Simulation summary

## gas-phase reaction [ZnMeCl]2 → 2 ZnMeCl
a collision-limit estimate on r²SCAN-D4//PBE0-D3(BJ) results
remark: not checked against measurements
log10(k∞,max/s⁻¹) at 200 °C: 8.3
log10(k∞,max/s⁻¹) at 300 °C: 9.7
log10(k∞,max/s⁻¹) at 400 °C: 10.7

## gas-phase reaction Zr(NMe2)3(Me-amd) → Zr(NMe2)2(Me-amd) + NMe2, Me-amd: N,N'-dimethylacetamidinato
a collision-limit estimate on r²SCAN-D4//PBE0-D3(BJ) results
remark: not checked against measurements
log10(k∞,max/s⁻¹) at 200 °C: -15.9
log10(k∞,max/s⁻¹) at 300 °C: -9.7
log10(k∞,max/s⁻¹) at 400 °C: -5.3

## the gas-phase reaction ZnMeEt → ZnMe + Et
a collision-limit estimate on CCSD(T)//PBE0-D3(BJ) results
remark: not checked against measurements
log10(k∞,max/s⁻¹) at 200 °C: -14.2
log10(k∞,max/s⁻¹) at 300 °C: -8.5
log10(k∞,max/s⁻¹) at 400 °C: -4.5

## gas-phase reaction [Sc(OH)3]2 → 2 Sc(OH)3
a collision-limit estimate on PBE0-D3(BJ) results
remark: not checked against measurements
log10(k∞,max/s⁻¹) at 200 °C: -9.8
log10(k∞,max/s⁻¹) at 300 °C: -4.8
log10(k∞,max/s⁻¹) at 400 °C: -1.3

## gas-phase reaction Mg(nPr)2 → Mg(nPr) + nPr
a collision-limit estimate on CCSD(T)//PBE0-D3(BJ) results
remark: not checked against measurements
log10(k∞,max/s⁻¹) at 200 °C: -6.9
log10(k∞,max/s⁻¹) at 300 °C: -2.2
log10(k∞,max/s⁻¹) at 400 °C: 1.1

## gas-phase reaction Ti(NMe2)2(OiPr)2 → Ti(NMe2)(OiPr)2 + NMe2
a collision-limit estimate on ωB97M(2)//PBE0-D3(BJ) results
remark: not checked against measurements
log10(k∞,max/s⁻¹) at 200 °C: -14.1
log10(k∞,max/s⁻¹) at 300 °C: -8.1
log10(k∞,max/s⁻¹) at 400 °C: -3.9

## gas-phase reaction Ga(NH2)(NMe2)2 → Ga(NMe2)2 + NH2
a collision-limit estimate on ωB97M-V//PBE0-D3(BJ) results
remark: not checked against measurements
log10(k∞,max/s⁻¹) at 200 °C: -22.4
log10(k∞,max/s⁻¹) at 300 °C: -15.3
log10(k∞,max/s⁻¹) at 400 °C: -10.3

## gas-phase reaction Sr(dmae)2 → Sr(dmae) + dmae, dmae: 2-dimethylaminoethoxo
a collision-limit estimate on PBE0-D3(BJ) results
remark: not checked against measurements
log10(k∞,max/s⁻¹) at 200 °C: -23.6
log10(k∞,max/s⁻¹) at 300 °C: -15.8
log10(k∞,max/s⁻¹) at 400 °C: -10.4

## gas-phase reaction Si(CH2SiMe3)(OMe)3 → Si(OMe)3 + CH2SiMe3
a collision-limit estimate on r²SCAN-D4//PBE0-D3(BJ) results
remark: not checked against measurements
log10(k∞,max/s⁻¹) at 200 °C: -21.0
log10(k∞,max/s⁻¹) at 300 °C: -13.7
log10(k∞,max/s⁻¹) at 400 °C: -8.6

## the gas-phase reaction AlMeCl2(CO) → AlMeCl2 + CO
a collision-limit estimate on PBE0-D3(BJ) results
remark: not checked against measurements
log10(k∞,max/s⁻¹) at 200 °C: 12.1
log10(k∞,max/s⁻¹) at 300 °C: 13.0

## gas-phase reaction Te(hmds)2 → Te(hmds) + hmds, hmds: bis(trimethylsilyl)amido
a collision-limit estimate on PBE0-D3(BJ) results
remark: not checked against measurements
log10(k∞,max/s⁻¹) at 200 °C: -3.1
log10(k∞,max/s⁻¹) at 300 °C: 1.4
log10(k∞,max/s⁻¹) at 400 °C: 4.5

## gas-phase reaction Si(NMe2)2 → Si(NMe2) + NMe2
a collision-limit estimate on ωB97M(2)//PBE0-D3(BJ) results
remark: not checked against measurements
log10(k∞,max/s⁻¹) at 200 °C: -19.5
log10(k∞,max/s⁻¹) at 300 °C: -12.7
log10(k∞,max/s⁻¹) at 400 °C: -7.9

## gas-phase reaction Mg(C5Me5)2 → Mg(C5Me5) + C5Me5
a collision-limit estimate on PBE0-D3(BJ) results
remark: not checked against measurements
log10(k∞,max/s⁻¹) at 200 °C: -11.9
log10(k∞,max/s⁻¹) at 300 °C: -6.0
log10(k∞,max/s⁻¹) at 400 °C: -1.9

## the gas-phase reaction GaH2(OMe) → GaH2 + OMe
a collision-limit estimate on ωB97M(2)//PBE0-D3(BJ) results
remark: not checked against measurements
log10(k∞,max/s⁻¹) at 200 °C: -25.9
log10(k∞,max/s⁻¹) at 300 °C: -18.3
log10(k∞,max/s⁻¹) at 400 °C: -12.9

## gas-phase reaction [Be(OEt)2]2 → 2 Be(OEt)2
a collision-limit estimate on ωB97M-V//PBE0-D3(BJ) results
remark: not checked against measurements
log10(k∞,max/s⁻¹) at 200 °C: -4.9
log10(k∞,max/s⁻¹) at 300 °C: -0.4
log10(k∞,max/s⁻¹) at 400 °C: 2.8

## gas-phase reaction Fe(triaz)3 → Fe(triaz)2 + triaz, triaz: 1,3-diisopropyltriazenido
a collision-limit estimate on r²SCAN-D4//PBE0-D3(BJ) results
remark: not checked against measurements; the functionals disagree widely; a ground state's spin is unsure
log10(k∞,max/s⁻¹) at 200 °C: 0.4
log10(k∞,max/s⁻¹) at 300 °C: 4.7
log10(k∞,max/s⁻¹) at 400 °C: 7.8